First-principles data

We ran r2SCAN on the (100) facet of tetragonal Cs2SnCl3Br (I4mm) (8.2 Å thick film) and found that its electron affinity is 2.40 eV. We ran rMS-RPBEl on the (001) facet of monoclinic SnGe2 (C2/m) (hydrogen-terminated film, 8.2 Å thick) and found that its electron affinity is 3.64 eV. When the (010) facet of monoclinic MgCd3SSe3 (Cm) (8.5 Å thick film) is calculated with PBEsol, the electron affinity is 4.13 eV. We ran WC on the (100) facet of orthorhombic Sn2GeSiO8 (Imm2) (9.7 Å thick film) and found that its electron affinity is 5.84 eV.